Calculated properties

At the r²SCAN on r²SCAN+rVV10 geometries level, a C atom (bonded to 3 H and C) of intact adsorbed acetic acid on amorphous SiO2 after drying, with 1.4 free OH/nm² and exposed, strained Si centers (areal coverage of 0.69 per square nanometer) (remark: one small patch, and a learned potential made the glass; the surface is metastable, as it has a lower form; at best metastable, as a reacted form is lower) shows a ground-state Bader charge of C of -0.01 e, a QTAIM charge of C in the presence of the core hole, including the hole's charge of -1.10 e and a screening electrons gained by the adsorbate with the core hole (Bader count, which overstates charge transfer) of 0.10. According to LAK on r²SCAN geometries, a Ga atom (neighbours O at 1.92, 1.93, 2.03 and 2.15 Å; H at 1.59 Å; nearest metal Zn at 2.95 Å; 1.59 Å from the defect) at an O vacancy holding two H (charge 0; as two H on metals; the missing O was bonded to 2 Ga and 1 Zn; nearest metals Ga at 1.9 Å, Zn at 2.1 Å, Ga at 2.2 Å, In at 3.4 Å and Ga at 3.7 Å) in amorphous InGaZnO4 of low density (5.24 g/cm³) (remark: such values missed their lab check; a learned potential made the glass; the sign means little, as η is near 1) has a ⁷¹Ga C_Q of 14.7 MHz and a quadrupole asymmetry parameter η of 0.94. At the RPBE//rev-vdW-DF2 level, the reaction Ru(C6H6)(tmm)* → Ru(C6H6)* + tmm* on Ru(0001) (tmm: trimethylenemethane) (remark: the path may rise further; only an estimate, as no saddle converged) shows an ETS relative to the gas-phase reactant of 2.66 eV. At the HSE06 level, Mn on Si's site in diamond cubic Si (Fd-3m) (charge -1, spin 2, about Cs symmetry, nucleus: Si with 4 Si at 2.32 to 2.36 Å, 3.92 Å from the atom with the most spin, mean of 2 alike) (remark: may be spin-contaminated; the isotropic part lacks core polarization) shows an eigenvalue of A(²⁹Si) closest to zero of -4.33 MHz, a median-magnitude eigenvalue of A(²⁹Si) of -4.43 MHz and a largest-magnitude principal value of the ²⁹Si hyperfine tensor of -6.10 MHz. At the HSE06 level, chromium replacing hafnium in monoclinic HfO2 (P2_1/c, #14) (most stable geometry for each charge state) (remark: not checked against measurements) shows a defect relaxation volume in charge state -1 at EF = E_VBM of -2.4 Å³ and a relaxation volume ΔV_rel of the -1 charge state, Fermi energy at the conduction band edge of -2.5 Å³.